DFT results

Migration of the nitrogen interstitial in TiSi₂ in Fddd (with a the shortest axis and c the longest, at the highest saddle for diffusion within the (001) plane, N next to 3 Si and 2 Ti) was studied in r²SCAN, where its nearest N–Si separation equals 1.83 Å, its nearest N–Ti separation equals 1.87 Å, its shortest distance from N to any Si site of the undistorted host lattice equals 1.60 Å and its jump length of N equals 1.70 Å.